crystal  system  functional  remark  result
amorphous Ga-Zn mixed oxide with a molar Ga-to-Zn ratio of 1:2  Zn atom (bonded to 4 O at 1.90 to 2.00 Å), melt-quench model no. 3, without defects  HSE06 on r²SCAN geometries  such values missed their lab check; a learned potential made the glass  ⁶⁷Zn quadrupole coupling constant (C_Q) 18.6 MHz
α-cristobalite SiO2(101) with 4.9 NH2 per nm²  reaction N-H* + WF6 → N-WF5* + HF (first ligand exchange), 1.63 nm² cell  HSE06-D3(BJ)//r²SCAN+rVV10  r2SCAN+rVV10 missed its lab check on barriers; the surface is metastable, as it has a lower form  ΔE‡ relative to the adsorbed reactants 0.74 eV; transition-state energy relative to the separated reactants -0.14 eV; E$_b$,rev from an intermediate state 0.53 eV; overall ΔE‡ including the desorption step (greatest rise from any state to any that follows it) 0.96 eV
4H-SiC  substitutional chromium impurity at the carbon site, 4H, C_k site, neutral charge state, 2 unpaired e⁻, Cr displaced off the lattice site (interstitial adjacent to a vacancy), N$_d$ = 1×10²⁰ cm⁻³, 300 K, single-mode relaxation-time approximation  HSE06 (partly with r²SCAN force constants) + T-matrix and Boltzmann transport  the same calculation in r2SCAN missed its lab check; leaves out scattering by the defect's spin or reorientation; from a small supercell, whose images affect the defect strongly  frequency at which the cumulative κ$_L$ reaches 50% of its total 2.4 THz; MFP below which phonons contribute 50% of the lattice thermal conductivity 2300 nm
CH$_3$CCHCCH$_2$(ads) → CH$_2$CCHCCH$_2$(ads) + H(ads) on RuAl(100) (Al termination, Al precoverage 7.4 nm⁻²)  slab cell with a surface area of 1.07 nm²  rev-vdW-DF2  -  C-H bond length in the transition state (breaking bond) 1.62 Å; absolute value of the transition-state imaginary frequency, frozen slab 953 cm⁻¹; Bader charge on the adsorbate in the transition state (net) -4.29 e; ZPE correction to the forward barrier -0.19 eV